According to Boltzmann transport with scattering in proportion to the density of states (r²SCAN's bands fitted to HSE06's, with spin-orbit coupling), ZnGaAlGeN4 (I-4) (temperature: 600, bands: hse06, doping: 21) has a thermopower at 600 K for hole doping of 10²¹ cm⁻³ in the DOS scattering model of 140 uV/K.
According to Boltzmann transport with scattering in proportion to the density of states (r²SCAN's bands fitted to HSE06's, with spin-orbit coupling), Cs2HgCdBr6 (Fm-3m) (temperature: 600, bands: hse06, doping: 21) has a thermopower at 600 K for hole doping of 10²¹ cm⁻³ in the DOS scattering model of 77 uV/K.
According to Boltzmann transport with scattering in proportion to the density of states (r²SCAN's bands fitted to HSE06's, with spin-orbit coupling), orthorhombic Cd1 O2 Sr1 (#62) has a thermopower at 600 K for hole doping of 10²¹ cm⁻³ in the DOS scattering model of 155 uV/K.
At the Boltzmann transport with scattering in proportion to the density of states (r²SCAN's bands fitted to HSE06's, with spin-orbit coupling) level, wurtz-stannite Cu2CdSiS4 (temperature: 600, bands: hse06, doping: 21) shows a thermopower at 600 K for hole doping of 10²¹ cm⁻³ in the DOS scattering model of 52 uV/K.
At the Boltzmann transport with scattering in proportion to the density of states (r²SCAN's bands fitted to HSE06's, with spin-orbit coupling) level, cubic Br6 Cs2 Hg1 Mg1 (#225) (temperature: 600, bands: hse06, doping: 21) shows a thermopower at 600 K for hole doping of 10²¹ cm⁻³ in the DOS scattering model of 83 uV/K.